We ran r2SCAN on Sn3PbS4 (space group Pm-3m, no. 221) and found that its cell volume per atom is 25.1 A^3/atom. We ran PET-OMat-S (machine-learned potential) on Sn3SiGe2C2 (space group Cmm2, no. 35) and found that its cell volume per atom is 20.5 A^3/atom.